Simulation summary

formula & symmetry & system & theory & remark & surface formation energy [J/m²] & expt. \\
\hline
MoPt$_2$ & Immm & (100) facet, 6.9 Å film & vdW-DF3-opt1 & doubtful: it includes the strain energy of another functional's geometry & 2.85 & - \\
Ca$_3$Ag$_2$Ge$_4$ & C2/m & (010) facet, 6.5 Å film & DFT (LDA) & doubtful: it includes the strain energy of another functional's geometry & 1.07 & - \\
SrMg$_2$Zn$_2$In$_2$ & R$\bar{3}$m & (11$\bar{2}$0) facet, 9.2 Å film & GAM & doubtful: it includes the strain energy of another functional's geometry & 0.42 & - \\
VMo & Pm$\bar{3}$m & (110) facet, 8.6 Å film & r2SCAN+rVV10 & doubtful: it includes the strain energy of another functional's geometry & 3.15 & - \\
YHfSb & P4/nmm & (100) surface, 8.5 Å film & DFT-r2SCAN & - & 1.43 & - \\
BaMgGa$_3$ & I$\bar{4}$m2 & (100) facet, 11.3 Å film & DFT-HSE06 & doubtful: it includes the strain energy of another functional's geometry & 0.79 & - \\
Sr$_3$BiS$_4$ & I4/mmm & (100) facet, 15.0 Å film & DFT-r2SCAN & - & 0.35 & - \\
Ru$_2$CoAl$_2$ & I4/mmm & (001) facet, 14.0 Å film & HISS & doubtful: it includes the strain energy of another functional's geometry & 1.30 & - \\
Rh$_3$Co$_7$ & Amm2 & (110) facet, 5.8 Å film & DFT-r2SCAN & - & 2.28 & - \\
In$_2$Al$_2$P$_3$As & P3m1 & (11$\bar{2}$0) facet, 4.0 Å film & DFT-HSE06 & - & 0.57 & - \\
Nb$_5$Cu & P4/mmm & (101) facet, 12.4 Å film & DFT-r2SCAN & - & 2.51 & - \\
InAsO$_4$ & I4$_1$/amd & (110) facet, 9.7 Å film & DFT (LDA) & doubtful: it includes the strain energy of another functional's geometry & 0.86 & - \\
RbNbCl$_6$ & R$\bar{3}$ & (11$\bar{2}$0) facet, 14.1 Å film & MS0 & doubtful: it includes the strain energy of another functional's geometry & 0.04 & - \\
Ti$_3$Se & I$\bar{4}$ & (100) facet, 10.1 Å film & DFT-HSE06 & doubtful: it includes the strain energy of another functional's geometry & 1.89 & - \\
bcc Ta & - & (311) facet, 3.5 Å film & HSE12s & doubtful: it includes the strain energy of another functional's geometry & 2.93 & Ta (Im-3m): mean surface energy 2.5 J/m² (solid-vapor, at the melting point) \\
Pt$_5$Cu$_4$ & I4/mmm & (100) facet, 4.0 Å film & DFT (LDA) & doubtful: it includes the strain energy of another functional's geometry & 2.46 & - \\
Gd$_2$CCl & R$\bar{3}$m & (11$\bar{2}$0) facet, 7.3 Å film & DFT-HSE06 & doubtful: it includes the strain energy of another functional's geometry & 1.11 & - \\
Ti3Ge & Cmcm & (010) surface, 9.1 Å film & DFT-PBEsol & - & 1.93 & - \\
RbBi$_2$Br$_7$ & P$\bar{1}$ & (010) facet, 9.1 Å film & PET-MAD-S 1.6 (machine-learned potential) & - & 0.07 & - \\
NbMnCoGa & F$\bar{4}$3m & (110) facet, 6.2 Å film & HISS & doubtful: it includes the strain energy of another functional's geometry & 0.66 & - \\
Y2RhSn & P21/m & (010) surface, 3.9 Å film & DFT-HSE06 & doubtful: it includes the strain energy of another functional's geometry & 1.14 & - \\
Mn$_3$Ir & Pm$\bar{3}$m & (111) facet, 6.2 Å film & rev-vdW-DF2 & doubtful: it includes the strain energy of another functional's geometry & 2.68 & - \\
W$_2$NiB$_2$ & Immm & (010) facet, 9.1 Å film & HSE12s & doubtful: it includes the strain energy of another functional's geometry & 3.50 & - \\
ordered Ti$_2$Ge$_{0.5}$Si$_{0.5}$ & P4/mcc & (101) facet, 5.8 Å film & MACE-MPA-0 (machine-learned potential) & - & 1.79 & - \\
ordered Zr$_{0.75}$Ti$_{0.25}$As & P3m1 & (11$\bar{2}$0) facet, 7.5 Å film & r2SCAN+SOC & doubtful: it includes the strain energy of another functional's geometry & 1.47 & - \\
Cd$_2$HgSSe$_2$ & Cmc2$_1$ & (010) facet, 11.0 Å film & DFT-HSE06 & - & 0.24 & - \\
La$_3$In$_2$Ga$_2$ & C2/m & (001) facet, 7.8 Å film & DFT-HSE06 & doubtful: it includes the strain energy of another functional's geometry & 0.86 & - \\
RbAgS3 & C2/c & (001) surface, 7.0 Å film & DFT (LDA) & doubtful: it includes the strain energy of another functional's geometry & 0.22 & - \\
TiCu$_2$Al & P6$_3$/mmc & (10$\bar{1}$0) facet, 7.1 Å film & EAM (force field) & - & 1.54 & - \\
Sr$_5$Au$_4$Ge & P4/mmm & (101) facet, 11.0 Å film & DFT-HSE06 & doubtful: it includes the strain energy of another functional's geometry & 0.70 & - \\
Y3ZnN & Cmcm & (100) surface, 3.5 Å film & SevenNet-0 (machine-learned potential) & - & 0.87 & - \\
Hf$_2$RuSi$_2$ & C2/m & (010) facet, 6.0 Å film & HISS & doubtful: it includes the strain energy of another functional's geometry & 2.82 & - \\